Simulation summary

With r2SCAN+rVV10, we obtain for BaSe2 (space group C2/c) a percent expansion of the a axis for 1% volume expansion of 0.25, a percentage b-axis strain at 1% volumetric strain of 0.47 and a percentage lattice strain Δc/c at 1% volume dilatation of 0.39.

Calculations on holes in Hf(SO4)2 (space group Pnma) with HSE06 + spin-orbit coupling (remark: The holes are so heavy that they may hop rather than move in bands, which the calculation assumes) yield a Seebeck coefficient α for a doping density of 1e+18/cm³ at room temperature of 751 μV/K, a Seebeck coefficient α for a doping density of 1e+19/cm³ at room temperature of 553 μV/K, a Seebeck coefficient α for a doping density of 1e+20/cm³ at room temperature of 356 μV/K and a Seebeck coefficient α for a doping density of 1e+21/cm³ at room temperature of 172 μV/K.